Calculated properties

r2SCAN+rVV10 predicts that Zr(NMe2)4 adsorbed on Si(100)-(2×1), with one Cl on each dimer atom (molecular adsorption, coverage 0.85 nm⁻²) (remark: the gap nearly closes, so it's sensitive to the cell and method; at best metastable, as a reacted form is lower in r2SCAN+rVV10) has a shortest nonbonded distance from adsorbate Zr to surface Cl of 4.21 Å and a largest change in Zr-N bond length on adsorption of 0.014 Å.